Relaxed structures from a DFT study of these cases:
- interstitial Cl in RuO2 (P42/mnm); Cl takes a site of O and pushes that atom out
- a neutral O vacancy in RuO2 (P42/mnm)
- Cl trapped at a vacancy of O in RuO2 (P42/mnm)
- a neutral Ru vacancy in RuO2 (P42/mnm)
- Cl trapped at a vacancy of Ru in RuO2 (P42/mnm)
- Cl migration by the interstitial mechanism in RuO2 (P42/mnm); at rest Cl takes a site of O and pushes that atom out

They can include metastable forms, forms that only their symmetry keeps from distorting, and reference structures, such as a clean host or a free molecule. Many lattices were held, and may come from another functional. Learned potentials proposed many of the starting structures, and made any amorphous part.

A supercell (1 Cl, 96 O and 48 Ru atoms), relaxed in r2SCAN:
145
Lattice="8.9758 8.9758 0 -8.9758 8.9758 0 0 8.9758 9.3422" pbc="T T T"
O -1.358 3.117 0.008
Ru 0.005 4.489 0.002
O -3.116 5.858 0.011
O -5.857 7.615 0.005
Ru -8.966 8.988 0.013
Ru -4.482 8.978 0
Ru 4.486 8.975 0.001
O 5.864 10.335 0.008
O -7.578 10.359 0.012
O 3.112 12.09 0.008
Ru 4.484 13.465 0.023
O 1.358 14.846 0
O -1.367 16.591 0.01
O -3.125 12.872 1.109
O -0.865 14.322 1.544
O 0.898 3.635 1.556
O -0.874 5.358 1.558
Cl 3.616 5.362 1.558
Ru -2.24 6.733 1.556
Ru 2.061 6.918 1.558
O -3.619 8.094 1.556
O 5.344 8.081 1.559
O 0.762 8.217 1.558
O -5.345 9.842 1.571
O -0.868 9.845 1.558
O 3.62 9.852 1.558
O 8.101 9.853 1.558
Ru -6.717 11.219 1.564
Ru -2.174 11.152 1.558
Ru 2.247 11.219 1.559
Ru 6.734 11.22 1.558
O 0.885 12.598 1.559
O 5.369 12.586 1.558
O 3.606 14.348 1.558
Ru -2.24 15.695 1.55
Ru 2.241 15.713 1.558
O 0.876 17.079 1.558
O -3.894 12.103 2.006
Ru 0.003 4.492 3.115
O 1.294 5.938 3.129
O -1.373 7.618 3.117
O 3.045 7.682 3.127
Ru -4.481 8.96 3.121
Ru 4.489 8.973 3.113
O 5.86 10.338 3.108
O 1.371 10.364 3.121
O -1.349 12.069 3.138
O 3.122 12.094 3.105
O 7.621 12.089 3.107
Ru 0 13.46 3.115
Ru 4.49 13.47 3.093
O -3.085 14.764 3.15
O 1.362 14.836 3.11
O 5.865 14.842 3.107
O -1.38 16.556 3.103
O 3.109 16.594 3.116
Ru -0.01 17.943 3.102
O 1.363 19.321 3.105
Ru -0.019 9.01 3.15
O -3.004 10.207 3.176
O -5.924 12.075 3.199
Ru -4.484 13.375 3.38
O 5.373 12.599 4.637
O 3.61 14.348 4.639
Ru -2.232 6.741 4.666
Ru 2.215 6.767 4.688
O 0.87 8.131 4.687
O -5.353 9.855 4.675
O -0.839 9.866 4.715
O 3.627 9.861 4.671
Ru -2.203 11.182 4.709
Ru 2.255 11.228 4.672
Ru 6.737 11.216 4.654
O -8.101 12.602 4.675
O 0.886 12.598 4.676
O -0.876 14.319 4.678
O 8.092 14.33 4.674
Ru -2.251 15.681 4.675
Ru 2.233 15.716 4.66
O -3.63 17.05 4.663
O 0.859 17.076 4.654
O 5.35 17.057 4.684
O -0.882 18.808 4.652
Ru 2.214 20.179 4.704
O -3.585 12.511 4.831
O -5.398 14.396 4.771
O -1.341 7.632 6.216
O 1.386 10.358 6.24
O -5.876 12.09 6.249
O 3.134 12.101 6.211
Ru 0.009 13.464 6.235
Ru 4.493 13.481 6.156
O -3.124 14.822 6.247
O -7.629 14.861 6.242
O 1.347 14.855 6.213
O 5.864 14.854 6.208
O -5.877 16.606 6.245
O -1.379 16.568 6.217
O 3.093 16.606 6.216
Ru -4.486 17.944 6.222
Ru -0.018 17.93 6.207
Ru 4.486 17.951 6.231
O -3.107 19.302 6.202
O 1.347 19.295 6.241
O -1.33 21.04 6.2
Ru 0.003 22.444 6.227
Ru 0.023 8.997 6.251
O -3.087 10.309 6.258
O -1.347 12.084 6.255
Ru -4.503 13.463 6.302
O -3.531 21.539 7.627
O 3.558 14.376 7.686
O -0.888 18.792 7.743
Ru -2.204 20.156 7.748
O -0.855 9.86 7.806
Ru -2.239 11.217 7.804
Ru 2.272 11.23 7.782
O -3.621 12.583 7.821
O 0.904 12.609 7.795
O -5.371 14.345 7.819
O -0.884 14.326 7.786
Ru -6.739 15.721 7.798
Ru -2.249 15.7 7.785
Ru 2.211 15.739 7.77
Ru 6.752 15.74 7.753
O -8.098 17.096 7.804
O -3.619 17.069 7.782
O 0.849 17.085 7.771
O 5.353 17.08 7.782
O -5.342 18.829 7.78
O 3.623 18.838 7.784
Ru 2.237 20.187 7.791
O 0.898 21.581 7.773
O -0.878 23.307 7.783
Ru 4.577 13.462 9.077
O 1.296 14.909 9.331
O 5.879 14.902 9.258
O -1.385 16.583 9.336
O 3.041 16.66 9.328
Ru -0.031 17.974 9.308
O -3.091 19.303 9.319
O 1.36 19.328 9.341
O -5.785 21.039 9.307
O -1.227 20.956 9.282
Ru 0.018 22.435 9.336

A supercell (1 Cl, 95 O and 48 Ru atoms), relaxed in r2SCAN:
144
Lattice="8.9758 8.9758 0 -8.9758 8.9758 0 0 8.9758 9.3422" pbc="T T T"
Cl 1.32 1.323 0
O -1.349 3.1 0
O 3.139 3.138 0
Ru -4.486 4.489 0
Ru 0.012 4.494 0
Ru 4.476 4.476 0
O 5.825 5.826 0
O -3.119 5.858 0
O 1.379 5.864 0
O 7.464 7.463 0
O -5.874 7.625 0
O -1.367 7.606 0
O 3.116 7.6 0
Ru 8.76 8.759 0
Ru -4.481 8.987 0
Ru -0.002 8.974 0
Ru 4.486 8.972 0
O 1.365 10.341 0
O 5.849 10.347 0
O -3.114 10.357 0
O -1.375 12.09 0
O 3.121 12.096 0
Ru -0.004 13.462 0
O 1.371 14.825 0
Ru -2.243 6.732 1.55
Ru 2.242 11.217 1.545
O 0.905 3.655 1.583
O -0.868 5.358 1.552
O 3.616 5.358 1.57
Ru 2.246 6.732 1.561
O -3.616 8.108 1.552
O 0.873 8.1 1.556
O 5.343 8.088 1.562
O -0.877 9.848 1.556
O 3.612 9.844 1.552
O 8.014 9.764 1.569
O -5.322 9.879 1.583
Ru -2.244 11.222 1.561
Ru 6.731 11.215 1.554
O -3.617 12.594 1.57
O 0.869 12.589 1.552
O 5.373 12.594 1.552
O -0.89 14.318 1.563
O 3.617 14.346 1.552
Ru -2.295 15.657 1.584
Ru 2.24 15.706 1.555
O 0.79 16.99 1.569
Ru -6.665 11.285 1.679
Ru 0.002 4.492 3.122
O 1.372 5.864 3.123
O -1.373 7.602 3.105
O 3.116 7.606 3.118
Ru -4.483 8.978 3.122
Ru -0.005 8.971 3.11
Ru 4.486 8.974 3.114
O -3.113 10.349 3.123
O 1.366 10.343 3.097
O 5.845 10.355 3.115
O -1.368 12.091 3.119
O 3.119 12.093 3.093
O 7.623 12.079 3.104
Ru -4.473 13.479 3.14
Ru -0.001 13.462 3.114
Ru 4.49 13.464 3.101
O 1.378 14.821 3.115
O 5.861 14.839 3.102
O -1.385 16.566 3.126
O 3.106 16.597 3.104
Ru -0.016 17.935 3.118
O -5.819 12.132 3.202
O -3.127 14.827 3.151
O 1.37 19.323 3.153
Ru 2.244 11.219 4.632
O 5.378 12.599 4.65
O 3.622 14.352 4.65
Ru -2.244 6.732 4.657
Ru 2.243 6.736 4.678
O 0.867 8.098 4.668
O -0.879 9.842 4.669
O 3.613 9.848 4.661
Ru -2.24 11.219 4.678
Ru 6.737 11.219 4.664
O -3.598 12.6 4.693
O 0.874 12.59 4.661
O -0.878 14.338 4.671
O 8.097 14.337 4.671
O -5.353 14.353 4.693
Ru -2.243 15.708 4.685
Ru 2.243 15.711 4.664
O -3.613 17.074 4.671
O 0.868 17.074 4.674
O 5.363 17.074 4.672
O -0.878 18.818 4.673
O 3.613 18.825 4.681
Ru 2.244 20.196 4.71
O 0.874 21.566 4.681
O 3.157 12.13 6.141
O -1.385 7.589 6.216
Ru -0.017 8.959 6.225
O 1.37 10.346 6.189
O -3.132 10.355 6.227
O -5.857 12.094 6.25
O -1.353 12.08 6.238
Ru -4.486 13.466 6.242
Ru 0.002 13.467 6.221
Ru 4.502 13.477 6.203
O -7.598 14.821 6.227
O -3.114 14.839 6.241
O 1.372 14.839 6.219
O 5.849 14.826 6.192
O -5.87 16.598 6.238
O -1.372 16.578 6.238
O 3.116 16.582 6.224
Ru -0.004 17.947 6.232
Ru -4.483 17.953 6.221
Ru 4.486 17.95 6.229
O -3.113 19.324 6.219
O 1.367 19.32 6.245
O -1.368 21.066 6.224
Ru -0.001 22.438 6.229
Ru 2.31 11.285 7.664
O -0.963 9.764 7.774
Ru -2.245 11.216 7.788
O -3.603 12.594 7.79
O 0.905 12.631 7.759
O -5.359 14.347 7.79
O -0.868 14.334 7.791
O 3.616 14.333 7.772
Ru -6.736 15.707 7.788
Ru -2.243 15.708 7.793
Ru 2.246 15.707 7.781
Ru 6.681 15.656 7.758
O -8.186 16.99 7.773
O -3.616 17.084 7.791
O 0.873 17.076 7.786
O 5.343 17.063 7.78
O -0.877 18.823 7.787
O 3.612 18.82 7.79
O -5.322 18.855 7.76
Ru -2.244 20.198 7.781
Ru 2.242 20.194 7.798
O -3.616 21.569 7.772
O 0.869 21.565 7.79
O -0.889 23.293 7.78

A supercell (1 Cl, 96 O and 47 Ru atoms), relaxed in r2SCAN:
144
Lattice="8.9758 8.9758 0 -8.9758 8.9758 0 0 8.9758 9.3422" pbc="T T T"
Cl 0.192 0.192 0
O 1.398 1.397 0.001
O -1.355 3.069 0
O 3.119 3.118 0
Ru -4.485 4.491 0.001
Ru -0.002 4.478 0
Ru 4.493 4.493 0.001
O 1.366 5.843 0
O -3.122 5.856 0
O 5.869 5.87 0.001
O -5.905 7.62 0
O -1.37 7.605 0.001
O 3.121 7.602 0
Ru -4.497 8.974 0
Ru 0 8.977 0
Ru 4.485 8.969 0
O -3.134 10.345 0
O 1.37 10.346 0
O 5.888 10.326 0.001
O -1.373 12.096 0
O 3.124 12.099 0.001
Ru -0.007 13.462 0
O 1.35 14.866 0
O -1.388 16.56 0
O -0.877 5.355 1.549
Ru 2.242 6.723 1.55
O -3.619 8.101 1.549
Ru -2.225 15.727 1.544
O 0.867 3.607 1.567
O 3.619 5.364 1.554
Ru -2.244 6.731 1.554
O 0.876 8.097 1.55
O 5.365 8.109 1.562
O -5.37 9.843 1.567
O 3.61 9.845 1.551
O -0.88 9.851 1.551
Ru -6.721 11.231 1.588
Ru -2.252 11.218 1.55
Ru 2.246 11.222 1.551
Ru 6.727 11.212 1.584
O -3.611 12.596 1.554
O 0.87 12.588 1.55
O 5.37 12.583 1.557
O -0.867 14.34 1.562
O 3.605 14.345 1.557
Ru 2.236 15.704 1.584
O 7.999 9.935 1.915
O 0.958 16.978 1.912
Ru -0.01 4.489 3.117
O 1.373 5.844 3.11
O -1.371 7.604 3.105
O 3.121 7.593 3.11
Ru -4.486 8.967 3.117
Ru 0 8.976 3.087
Ru 4.474 8.973 3.116
O 1.37 10.347 3.102
O -3.133 10.35 3.11
O -5.849 12.101 3.117
O -1.381 12.096 3.11
O 3.12 12.095 3.11
Ru -4.477 13.474 3.104
Ru -0.002 13.451 3.116
Ru 4.489 13.466 3.115
O -3.112 14.84 3.105
O 5.859 14.837 3.116
O -1.384 16.566 3.138
O 5.787 10.384 3.154
O 7.559 12.15 3.152
O 1.407 14.765 3.153
O 3.174 16.536 3.151
Ru -0.002 17.951 3.167
O 1.391 19.344 3.151
O 0.878 8.097 4.635
O -0.881 9.85 4.636
O -0.872 5.366 4.677
Ru -2.246 6.73 4.667
O -3.609 8.105 4.677
O 3.602 9.839 4.674
Ru -6.724 11.227 4.687
Ru -2.269 11.234 4.66
Ru 2.25 11.225 4.656
Ru 6.706 11.235 4.682
O -3.622 12.605 4.66
O 0.864 12.579 4.674
O 5.352 12.604 4.683
O -5.348 14.328 4.66
O -0.871 14.342 4.666
O 3.626 14.327 4.683
Ru -6.718 15.682 4.66
Ru -2.245 15.707 4.676
Ru 2.258 15.684 4.682
O -3.608 17.081 4.665
O 0.878 17.075 4.708
O -0.88 18.828 4.708
O 3.602 18.815 4.669
O 0.864 21.555 4.668
O -1.385 7.588 6.205
Ru -0.003 8.971 6.176
O -3.19 10.385 6.189
O 1.389 10.367 6.193
O -5.854 12.096 6.233
O -1.415 12.148 6.191
O 3.125 12.1 6.226
Ru -4.484 13.466 6.228
Ru -0.01 13.465 6.226
Ru 4.497 13.474 6.239
O -7.568 14.763 6.189
O -3.115 14.837 6.227
O 1.373 14.82 6.232
O 5.862 14.839 6.238
O -5.801 16.535 6.191
O -1.37 16.581 6.239
O 3.122 16.569 6.232
Ru -4.486 17.942 6.225
Ru 4.474 17.949 6.227
O -3.133 19.326 6.233
O 1.371 19.324 6.241
O -1.382 21.073 6.232
Ru -0.002 22.427 6.227
Ru 0.001 17.953 6.256
O -0.979 9.93 7.429
O -8.017 16.974 7.428
Ru -2.248 11.211 7.759
Ru 2.254 11.229 7.755
O -3.605 12.583 7.786
O 0.867 12.582 7.776
O -5.37 14.345 7.786
O -0.877 14.331 7.793
O 3.618 14.34 7.789
Ru -6.739 15.703 7.759
Ru -2.244 15.708 7.789
Ru 2.241 15.7 7.792
Ru 6.75 15.726 7.799
O -3.619 17.077 7.794
O 0.876 17.073 7.792
O 5.365 17.085 7.781
O -5.37 18.818 7.775
O -0.88 18.828 7.793
O 3.61 18.821 7.792
Ru -2.252 20.194 7.792
Ru 2.246 20.199 7.792
O -3.612 21.571 7.789
O 0.87 21.564 7.792
O -0.867 23.316 7.78

A supercell (1 Cl, 96 O and 47 Ru atoms), relaxed in r2SCAN:
144
Lattice="8.9758 8.9758 0 -8.9758 8.9758 0 0 8.9758 9.3422" pbc="T T T"
Cl 1.141 1.143 0
O -1.352 3.095 0
O 3.103 3.102 0
Ru -4.485 4.49 0
Ru 0.01 4.495 0
Ru 4.457 4.458 0
O 5.818 5.819 0
O -3.12 5.856 0
O 1.372 5.86 0
O 7.474 7.472 -0.001
O -5.88 7.622 0
O -1.365 7.609 0
O 3.121 7.602 0
O 8.39 8.391 0
Ru -4.48 8.985 0
Ru 0.001 8.977 0
Ru 4.482 8.971 0
O -3.117 10.349 0
O 1.369 10.345 0
O 5.876 10.33 0
O -1.373 12.096 0
O 3.126 12.1 0
Ru -0.005 13.458 0
O 1.354 14.852 0
O -0.868 5.364 1.55
O -3.61 8.108 1.55
Ru 2.246 11.221 1.548
O 0.885 3.628 1.571
O 3.602 5.348 1.561
Ru -2.241 6.734 1.55
Ru 2.244 6.732 1.558
O 0.875 8.104 1.559
O 5.344 8.09 1.568
O 3.611 9.845 1.551
O -5.348 9.86 1.571
O -0.873 9.85 1.559
Ru -6.712 11.239 1.618
Ru -2.244 11.22 1.558
Ru 6.742 11.21 1.568
O -3.627 12.579 1.561
O 0.87 12.587 1.551
O 5.378 12.583 1.558
O -0.887 14.319 1.568
O 3.607 14.351 1.558
Ru -2.291 15.661 1.583
Ru 2.234 15.717 1.568
O 8.017 9.93 1.827
O 0.957 16.995 1.826
Ru -0.001 4.497 3.118
O 1.371 5.859 3.123
O -1.367 7.608 3.107
O 3.117 7.601 3.122
Ru -4.478 8.974 3.117
Ru 0 8.976 3.111
Ru 4.478 8.975 3.116
O -3.118 10.348 3.123
O 1.369 10.346 3.102
O 5.807 10.376 3.135
O -1.375 12.091 3.122
O 3.122 12.096 3.103
O 7.579 12.143 3.137
Ru -4.492 13.461 3.12
Ru -0.001 13.453 3.115
Ru 4.492 13.466 3.107
O -3.131 14.822 3.148
O 1.399 14.783 3.134
O 5.863 14.838 3.11
O -1.396 16.553 3.123
O 3.169 16.553 3.137
Ru -0.003 17.947 3.088
O -5.842 12.109 3.154
O 1.394 19.346 3.153
Ru 2.248 11.224 4.643
O -0.871 5.369 4.677
Ru -2.244 6.732 4.656
O -3.606 8.106 4.677
O 0.866 8.106 4.67
O -0.871 9.84 4.672
O 3.611 9.845 4.67
Ru -2.255 11.229 4.678
Ru 6.722 11.227 4.664
O -3.618 12.598 4.672
O 0.87 12.586 4.669
O 5.359 12.597 4.67
O -5.355 14.334 4.672
O -0.871 14.345 4.666
O 3.621 14.332 4.67
Ru -6.724 15.698 4.678
Ru -2.243 15.708 4.686
Ru 2.252 15.697 4.664
O -3.605 17.082 4.666
O 0.867 17.082 4.671
O -0.871 18.816 4.671
O 3.611 18.821 4.673
Ru 2.249 20.2 4.699
O 0.87 21.563 4.673
O -1.397 7.579 6.219
O -3.169 10.376 6.208
O 1.393 10.37 6.189
O -5.854 12.097 6.239
O -1.398 12.143 6.206
O 3.134 12.108 6.188
Ru -4.484 13.468 6.235
Ru -0.002 13.473 6.225
Ru 4.484 13.46 6.222
O -7.576 14.783 6.207
O -3.113 14.839 6.232
O 1.372 14.834 6.22
O 5.845 14.821 6.194
O -5.808 16.554 6.206
O -1.366 16.584 6.235
O 3.117 16.576 6.22
Ru -4.478 17.95 6.225
Ru 0 17.952 6.231
Ru 4.477 17.95 6.226
O -3.117 19.324 6.22
O 1.37 19.322 6.24
O -1.375 21.067 6.221
Ru 0 22.428 6.226
Ru -0.005 8.973 6.254
O -0.958 9.931 7.517
O -8.022 16.991 7.514
Ru 2.263 11.238 7.724
Ru -2.234 11.21 7.775
O -3.6 12.585 7.784
O 0.885 12.603 7.771
O -0.867 14.34 7.793
O 3.602 14.324 7.781
O -5.37 14.352 7.785
Ru -6.742 15.717 7.775
Ru -2.241 15.71 7.792
Ru 2.244 15.707 7.785
Ru 6.685 15.66 7.758
O -3.61 17.085 7.793
O 0.875 17.079 7.783
O 5.344 17.065 7.774
O -5.348 18.835 7.771
O -0.873 18.826 7.783
O 3.611 18.821 7.791
Ru -2.244 20.196 7.785
Ru 2.246 20.198 7.794
O -3.627 21.554 7.781
O 0.871 21.564 7.791
O -0.886 23.294 7.774
